low-density non-crystalline InGaZnO4 (mass density 5.24 g/cm³), In atom (bonded to 4 O; 2.51 Å from the defect) at an O vacancy holding one H (charge +1; as H on metal; the missing O was bonded to 1 In, 1 Ga and 1 Zn; nearest metals Ga at 1.6 Å, Zn at 2.1 Å, In at 2.5 Å, Zn at 3.0 Å and In at 3.6 Å) by HSE06 on r2SCAN geometries (remark: such values missed their lab check, which had only other elements; a learned potential made the glass; the sign means little, as η is near 1) → quadrupole coupling C_Q of ¹¹⁵In 401 MHz